Computed values

| Compound | Symmetry | Case | Theory | Remark | Result | measured |
|---|---|---|---|---|---|---|
| GeSi7 | Amm2, #38 | biaxial ε_∥ = -1%, (100) plane | GFN1-xTB (tight binding) | doubtful: the gap is so narrow that the bands may be inverted | hole mass (harmonic mean over directions) 0.310 m_e | - |
| SnGeSi4N8 | Pm, #6 | - | GFN1-xTB (tight binding) | - | hole mass (harmonic mean over directions) 2.431 m_e | - |
| AlIn2PAs2 | Cm, #8 | under uniaxial strain of +1.6% in the [010] direction, other dimensions fixed | LDA | - | hole mass (harmonic mean over directions) 0.115 m_e; energy relative to the unstrained cell 2.101 meV/atom; uniaxial stress, positive in tension 1.906 GPa | - |
| cadmium tin oxide CdSnO3 | C2/m, #12 | under uniaxial strain of -1.2% in the [010] direction | PBE | doubtful | hole mass (harmonic mean over directions) 1.314 m_e | - |
| hafnium molybdenum oxide HfMoO5 | Pm, #6 | under uniaxial strain of -3% in the [100] direction | PBE | - | hole mass (harmonic mean over directions) 2.176 m_e; energy relative to the unstrained cell 5.419 meV/atom; uniaxial stress, positive in tension -4.074 GPa | - |
| hexagonal GaP | - | under uniaxial strain of +1% in the [1-100] direction | PBEsol | - | hole mass (harmonic mean over directions) 0.262 m_e; energy relative to the unstrained cell 0.790 meV/atom; uniaxial stress, positive in tension 1.396 GPa | unstrained GaP (F-43m): hole mass 0.6 m_e (weighted average) |
| magnesium cadmium zinc sulfide MgCdZnS3 | P3m1, #156 | - | PBE+D3(BJ) | - | hole mass (harmonic mean over directions) 0.461 m_e | - |
| HgBaGeSe4 | Ama2, #40 | strained +1.8% in shear between [001] and [010] | PBEsol | - | hole mass (harmonic mean over directions) 0.743 m_e | - |
| Pb2SSe | C2/m | - | PBEsol | doubtful | hole mass (harmonic mean over directions) 0.120 m_e | - |
| LuCsC2O6 | C2/c, #15 | under an applied pressure of 10 GPa | PBEsol | doubtful | hole mass (harmonic mean over directions) 3.011 m_e | - |
| ZrSiO4 | F-43m, #216 | under an applied pressure of 5 GPa | r2SCAN | doubtful | hole mass (harmonic mean over directions) 2.123 m_e | - |
| lutetium telluride Lu2Te3 | R-3c, #167 | - | r2SCAN | - | hole mass (harmonic mean over directions) 0.252 m_e | - |